| Formula | Functional | Remark | κ at 300 K in the Allen-Feldman model [W m⁻¹ K⁻¹] | α(300 K) [mm²/s] |
|---|---|---|---|---|
| amorphous tantalum hafnium titanium oxide (Hf/(Ta+Hf+Ti) = 0.11, Ti/(Ta+Hf+Ti) = 0.06) | r2SCAN+rVV10 | a learned potential made the glass; this method failed its lab check; its conductivities tend to be low | 0.676 | 0.304 |
| amorphous Sn-In-Ga-O (cation ratio Sn:In:Ga = 38:35:27) | r2SCAN+rVV10 | a learned potential made the glass; this method failed its lab check; its conductivities tend to be low | 0.814 | 0.323 |
| amorphous silicon yttrium oxide (Y/(Si+Y) = 0.11) | r2SCAN+rVV10 | a learned potential made the glass; the cells have voids; this method failed its lab check; its conductivities tend to be low | 0.853 | 0.492 |
| amorphous HfScAlOx (Hf:Sc:Al = 58:23:19) | r2SCAN+rVV10 | a learned potential made the glass; this method failed its lab check; its conductivities tend to be low | 0.867 | 0.343 |
| amorphous Sb20Te43Se37 | r2SCAN+rVV10 | a learned potential made the glass; this method failed its lab check; its conductivities tend to be low | 0.151 | 0.123 |
| amorphous Ge–Sb–Se (10 at.% Ge, 23 at.% Sb and 67 at.% Se) | r2SCAN+rVV10 | a learned potential made the glass; this method failed its lab check; its conductivities tend to be low | 0.150 | 0.115 |
| amorphous Zr-Sc-Hf-O-N (cation ratio Zr:Sc:Hf = 67:21:12, N/(N+O) = 0.49) | r2SCAN+rVV10 | a learned potential made the glass; this method failed its lab check; its conductivities tend to be low | 0.958 | 0.401 |
| amorphous ZrYTiOx (Zr:Y:Ti = 59:21:20) | r2SCAN+rVV10 | a learned potential made the glass; this method failed its lab check; its conductivities tend to be low | 1.05 | 0.411 |
| amorphous Sn44Al35In21 oxide | r2SCAN+rVV10 | a learned potential made the glass; this method failed its lab check; its conductivities tend to be low | 0.790 | 0.325 |
| amorphous Ge–Te–Se (16 at.% Ge, 22 at.% Te and 62 at.% Se) | r2SCAN+rVV10 | a learned potential made the glass; this method failed its lab check; its conductivities tend to be low | 0.131 | 0.105 |
| amorphous tantalum silicon oxide (Si/(Ta+Si) = 0.1) | r2SCAN+rVV10 | a learned potential made the glass; this method failed its lab check; its conductivities tend to be low | 0.661 | 0.315 |
| amorphous Al-Si-Y-O-N (cation ratio Al:Si:Y = 45:30:25, N/(N+O) = 0.12) | r2SCAN+rVV10 | a learned potential made the glass; this method failed its lab check; its conductivities tend to be low | 0.976 | 0.439 |